DFT results

HSE06 hybrid DFT run on zircon-type ZrSiO4, phosphorus at the silicon position complexed with a zirconium vacancy defect (P(Si)–v(Zr)), charge 0, spin 1/2, about C1 symmetry, nucleus: P with 4 O at 1.50 to 1.57 Å, part of the defect, 3.28 Å from the atom with the most spin (remark: this charge is never the stable one; the isotropic part lacks core polarization) finished: isotropic ³¹P hyperfine coupling constant = -0.84 MHz, anisotropic part of the ³¹P hyperfine tensor, (A∥ − a_iso)/2 = 0.73 MHz
PBEsol on HSE06 geometries run on zincblende gallium phosphide (#216), chromium at the gallium position (Cr(Ga)), charge 0, spin 3/2, about C3v symmetry, nucleus: P with 3 Ga at 2.35 Å and 1 Cr at 2.38 Å, 2.38 Å from the atom with the most spin (remark: the isotropic part lacks core polarization; in a test radical the isotropic part was over 25% off the all-electron value) finished: isotropic ³¹P hyperfine coupling constant = -15.2 MHz, anisotropic part of the ³¹P hyperfine tensor, (A∥ − a_iso)/2 = 2.71 MHz
PBEsol on HSE06 geometries run on ZB indium phosphide, antisite phosphorus on the indium sublattice complexed with antisite phosphorus on the indium sublattice (P(In)–P(In)), charge +1, spin 1/2, about C1 symmetry, nucleus: P with 1 P at 2.23 Å and 3 In at 2.59 to 2.64 Å, 4.1 Å from the atom with the most spin (remark: this charge is never the stable one; the isotropic part lacks core polarization; in a test radical the isotropic part was over 25% off the all-electron value) finished: isotropic ³¹P hyperfine coupling constant = 86.8 MHz, anisotropic part of the ³¹P hyperfine tensor, (A∥ − a_iso)/2 = 17.5 MHz